Computed values

Crystal & Space group & Case & Functional & Remark & Result & experimental value \\
\hline
AsAt3 & R-3, #148 & - & rVV10 & - & bulk elastic modulus 18 GPa & - \\
TaOsP & P-62m, #189 & - & DFT (PBEsol) & - & elastic stiffness c33 363.2 GPa; elastic stiffness c44 76.91 GPa; ν (Hill average) 0.347; vL (polycrystal) 5.232 km s⁻¹; polycrystalline transverse sound velocity 2.535 km s⁻¹; Debye temperature from elastic constants 350.6 K & - \\
CsKNa2Te2 & P-3m1, #164 & - & r2SCAN meta-GGA & - & frequency of the lowest Γ-point optical mode (negative values denote imaginary frequencies) 42.99 cm⁻¹; average ε∞ 3.904; n_avg (long-wavelength limit, mean over directions) 1.976 & - \\
YLuSi2O7 & C2, #5 & - & DFT (PBEsol) & - & bulk elastic modulus 148 GPa & - \\
magnesium selenide & P42/mnm, #136 & - & HSE06 hybrid DFT & - & calculated E_gap 3.64 eV & MgSe (zinc blende, F-43m): band gap = 4.05 eV (300 K) \\
BaSrHgP2 & Cmc21, #36 & - & HSE06 hybrid DFT & doubtful: it includes the strain energy of another functional's geometry & heat of formation -0.95 eV per atom & - \\
Na2SnZrSe4 & P2/m, #10 & - & optB86b-vdW & - & calculated E_gap 0.00 eV & - \\
Sn2C & Fm-3m, #225 & - & PBEsol+SOC & - & heat of formation 1.32 eV per atom & - \\
Nb3Fe & Fm-3m, #225 & on the lattice of Nb3Ru & mBEEF & - & density of states within about 0.2 eV of the Fermi energy 0.777 states/eV per atom; mean carrier speed at the Fermi energy 4.367 10⁵ m/s; spin polarisation in the vicinity of the Fermi level -13.41 %; highest spin magnetic moment among all atomic sites 2.314 μB & - \\
PbSn3Te4 & Cmmm, #65 & - & MACE-MPA-0 (machine-learned potential) & - & bulk elastic modulus 38 GPa & - \\
BaFeAsO6 & P312, #149 & - & DFT (PBEsol) & not the ground state & electron effective mass 1.08 mₑ & - \\
CdHg5S4Te2 & P3m1, #156 & - & DFT (PBEsol) & - & polycrystalline shear modulus in the Voigt-Reuss-Hill approximation 14.09 GPa; E_Hill 38.72 GPa; elastic stiffness c11 71.15 GPa; elastic stiffness c12 44.05 GPa; elastic stiffness c13 37.78 GPa; elastic stiffness c33 80.17 GPa & - \\
Sr3NiO4 & R-3c, #167 & - & DFT (PBEsol) & - & cell volume per atom 15.1 Å^3/atom & - \\
CaRuCdH6 & Cm, #8 & - & RPA@r2SCAN & - & heat of formation -0.29 eV per atom & - \\
TiAlTa2C4 & P2/m, #10 & - & HSEsol & - & calculated E_gap 0.00 eV & - \\
GST124 & R3m, #160 & -2% biaxial strain in the (0001) plane & HSE06 hybrid DFT & - & calculated E_gap 0.26 eV & - \\